vdW-DF-C09 predicts that tetragonal Hf8Sn (I4/mmm) has a density of electronic states g(E) within roughly 0.2 eV on either side of the Fermi level of 0.990 states/eV per atom.
GGA-PBEsol predicts that orthorhombic Pt3Sn2 (Pnma) has a lowest optical-branch frequency at the BZ center (negative for an imaginary mode) of -31.62 cm⁻¹.
PET-OMat-S (machine-learned potential) predicts that tetragonal SrPdMnGe2 (I-4m2) has an elastic tensor component C44 of 53.80 GPa, a ν_VRH of 0.268, a longitudinal sound velocity vl (polycrystalline) of 4.559 km s⁻¹, an aggregate shear-wave velocity VS of 2.565 km s⁻¹ and a Debye temperature ΘD from the average sound velocity of 317.9 K.
DFT-LDA predicts that trigonal PdAu2Cu4Sn5 (P3m1) has a density of electronic states g(E) within roughly 0.4 eV on either side of the Fermi level of 0.413 states/eV per atom.